compound; method; remark; result
P42/mnm IrO2(110) on Fm-3m TiC(100); r²SCAN+rVV10; -; "work of separation 2.61 J/m²; shortest distance across 1.43 Å; contact potential 1.41 eV"
CdCl2 on WTeSe; HSE06 with r²SCAN's spin-orbit shift; -; "calculated lower sheet's gap 1.49 eV; calculated upper sheet's gap 5.39 eV"
orthorhombic ZrTe₅(010)/orthorhombic Ag₃PSe₄(010); r²SCAN+rVV10; -; "shortest distance across 3.23 Å; interface dipole -0.174 eV"
hexagonal NbN(101̄0) on orthorhombic In₄Se₃(010); r²SCAN+rVV10 with HSE06 band edges; this method failed a lab check: a barrier's change between two metals on one substrate; "electron barrier 0.830 eV; hole barrier -0.207 eV"
Pa-3 MgTe2(100) on P42/mnm SnO2(100); r²SCAN+rVV10; -; "work of separation 1.10 J/m²; shortest distance across 1.98 Å; interface dipole -0.572 eV"
bilayer with InOBr on top of In2Se3-oct; r²SCAN+rVV10 with HSE06 band edges; -; electron barrier from the lower sheet into the upper 1.08 eV
cubic TiN(100)/cubic YNiBi(100); r²SCAN+rVV10; -; "shortest distance across 1.84 Å; interface dipole -0.777 eV"
ZrTe₂/1L InSe contact; r²SCAN+rVV10; -; "unrelaxed work of separation 0.279 J/m²; spacing 3.22 Å; work function of the contact 5.05 eV; change of vacuum level on adding the sheet -0.0161 eV"
bcc Cr(110)/tetragonal ZnGeAs₂(101); r²SCAN+rVV10; this method failed a lab check: work of separation; work of separation 2.25 J/m²
Fm-3m Pt(111) on P63/mmc Zr2N2S(0001); r²SCAN+rVV10 with HSE06 band edges; this method failed a lab check: a barrier's change between two metals on one substrate; "electron barrier 0.187 eV; hole barrier 1.24 eV"
cubic ZnS(100)/cubic AlP(100), coincidence cell 2; r²SCAN+rVV10; -; "shortest distance across 2.31 Å; interface dipole 0.476 eV"
Fm-3m PrH2(111) on P-3m1 Co2AlSi2(0001); r²SCAN+rVV10; -; "work of separation 2.63 J/m²; shortest distance across 1.78 Å; contact potential -2.19 eV"
orthorhombic Cu₂ZnSiS₄(010)/NaCl-type LiI(110) heterointerface, coincidence cell 2; r²SCAN+rVV10 with HSE06 band edges; -; "valence offset (film less substrate) 0.914 eV; conduction offset (film less substrate) -1.35 eV"
CH on BiClTe; r²SCAN+rVV10; -; "binding energy 11.8 meV/Å²; spacing 2.94 Å; interface dipole -0.0813 eV"
pyrite-type PtAs₂(100)/cubic Si(100) heterointerface; r²SCAN+rVV10 with HSE06 band edges; -; valence offset (film less substrate) -0.215 eV
orthorhombic Si₂N₂O(110)/SiC(110) [F4̄3m] heterointerface; r²SCAN+rVV10 with HSE06 band edges; -; "valence offset (film less substrate) -1.24 eV; conduction offset (film less substrate) 3.19 eV"